Calculated properties

| Compound | Symmetry | System | Method | Remark | Result |
|---|---|---|---|---|---|
| CrPt | P4/mmm | - | PBEsol | not the ground state | V/N 13.2 Å3/atom |
| monoclinic BiIn₃Se₆ | P2₁/m | lead atom occupying a bismuth lattice site (Pb_Bi), 1 of 4 replaced | rVV10 | - | ΔE_sub 0.42 eV |
| (010) monoclinic FeAuSb₄ surface | P2₁/c | slab thickness = 9.6 Å | HSE06 | - | E_vac − EF 4.51 eV |
| 2H-BaNiO₃ | - | beryllium atom occupying an oxygen lattice site (Be_O), 1 of 18 replaced | PBEsol | - | calculated energy of the lowest unoccupied state relative to the highest occupied state 0.133 eV |
| (101) tetragonal RhSn₂ surface | I4/mcm | slab thickness = 10.6 Å | r²SCAN | - | E_vac − EF 4.44 eV |
| (110) tetragonal YSc₄ surface | I4/m | slab thickness = 15.5 Å | LDA | - | calculated band-gap energy 0.00 eV |
| tetragonal Cs₂ThIBr₅ | I4mm | - | PBEsol | - | V/N 40.0 Å3/atom |
| monoclinic ordered Sc₄SnSe₁.₅S₁.₅ | C2/m | - | LDA | - | density of states within about 0.4 eV of the Fermi energy 0.483 states/eV per atom |
| monoclinic Zr₂NbTe₆ | C2/m | - | rVV10 | - | bulk modulus B0 30 GPa |
| rhombohedral Al₂NP | R3m | - | PBEsol | - | heat of formation -0.70 eV atom⁻¹ |
| orthorhombic LiCNS | Pnma | neutral missing lithium atom (v_Li), relative to the pure elements, supercell of 32 atoms | r²SCAN | - | ΔEf 3.87 eV |
| LaIr2Zn2B | P4/mmm | neutral Zn-on-B antisite, 24-atom cell | LDA | - | density of states within about 0.4 eV of the Fermi energy 0.337 states/eV per atom |
| half-Heusler TiPtGe | F4̄3m | iridium atom occupying a titanium lattice site (Ir_Ti), 1 of 8 replaced | HSE06 | doubtful: it includes the strain energy of another functional's geometry | ΔE_sub 4.98 eV |
| D88 Ti₅Si₃ | - | bismuth atom occupying a titanium lattice site (Bi_Ti) (8-fold site), 1 of 30 replaced | r²SCAN | - | density of states within about 0.4 eV of the Fermi energy 0.686 states/eV per atom |
| Ga6P5As | P-4m2 | Se substituting for P (site 3 of 3), 1 in 20 | HSE06 | doubtful: it includes the strain energy of another functional's geometry | ΔE_sub 1.02 eV |
| orthorhombic ordered Cd₀.₅Hg₀.₂₅Zn₀.₂₅Te | Pmm2 | neutral missing zinc atom (v_Zn), relative to the pure elements, supercell of 32 atoms | PET-OMAD-S (machine-learned potential) | - | ΔEf 1.97 eV |
| cubic CoAlSi | F4̄3m | - | HISS | - | density of states within about 0.4 eV of the Fermi energy 0.458 states/eV per atom |
| Bi2LaAlO6 | R3 | - | MACE-MPA-0 (machine-learned potential) | - | Γ-point frequency of the computational cell's topmost phonon branch 599.0 cm^-1; BiAlO₃–BiLaO₃ mixing energy (R3c endmembers as reference) 89.93 meV per atom |
| FeSi | - | (110) film, about 14 Å thick, with Mn for the outermost Fe | PBEsol+SOC | - | density of states within about 0.2 eV of the Fermi energy 0.479 states/eV per atom; largest single-site spin moment (m_max) 1.425 μ_B; largest single-atom μ_orb (magnitude) 0.027 μ_B |
| (112̄0) rhombohedral CoCuSn₄ surface | R3̄m | slab thickness = 6.6 Å | r²SCAN | - | E_vac − EF 4.49 eV |
| PdFe2CoNi | P4mm | - | optPBE-vdW | - | calculated band-gap energy 0.00 eV |
| tetragonal MgSc₂RuC | P4/mmm | neutral missing magnesium atom (v_Mg), relative to the pure elements, supercell of 30 atoms | PBEsol | - | ΔEf 1.36 eV |
| tetragonal Nb₅Se₂ | I4/mmm | - | LDA | doubtful: it includes the strain energy of another functional's geometry | heat of formation -0.46 eV atom⁻¹ |
| (010) orthorhombic Co₃Si surface | Cmcm | slab thickness = 11.0 Å | r²SCAN | - | E_vac − EF 4.80 eV |
| trigonal Li₂SnF₆ | P321 | - | r²SCAN | - | V/N 11.3 Å3/atom |
| monoclinic ScBi₂Se₄Cl | C2/m | - | HSE06 | - | calculated band-gap energy 1.77 eV |
| tetragonal Sc₃NbPd₁₂ | P4/mmm | neutral antisite scandium on the palladium sublattice (Sc_Pd) (site 1 of 5), supercell of 32 atoms | r²SCAN | - | average displacement of first-nearest-neighbor atoms away from the defect site -0.016 Å; maximum host-atom displacement 0.046 Å |
| monoclinic Al₇As₂Sb₅ | Cm | neutral missing aluminum atom (v_Al) (site 2 of 7), relative to the pure elements, supercell of 42 atoms | r²SCAN | - | ΔEf 3.15 eV |
| NaAcPo2 | R-3m | (11-20) surface, 7.2 Å film | HSE06 | - | mean distance to the closest neighbouring atom 3.272 Å; extent of the slab's atomic coordinates along the surface normal 4.955 Å; smallest interatomic separation 3.225 Å |
| RbScHgBr6 | P312 | neutral Br vacancy, 27-atom cell | HSE06+SOC | - | calculated max. energy gap near EF 1.639 eV; calculated energy of the lowest unoccupied state relative to the highest occupied state 0.890 eV; net spin magnetic moment per cell 0.998 μ_B; largest single-site spin moment (m_max) 0.396 μ_B; largest single-atom μ_orb (magnitude) 0.003 μ_B |
| hexagonal Ti₂Sn | P6₃/mmc | antimony atom occupying a tin lattice site (Sb_Sn), 1 of 12 replaced | r²SCAN | - | cell length a 4.732 Å; c-axis length 5.613 Å; avg. dopant–NN distance (11 neighbors) 2.922 Å; ΔV_atom/V_atom -0.042 % |
| monoclinic ordered NbSnTe₂.₅S₀.₅Se | Cm | - | r²SCAN-L | doubtful: it includes the strain energy of another functional's geometry | heat of formation -0.43 eV atom⁻¹ |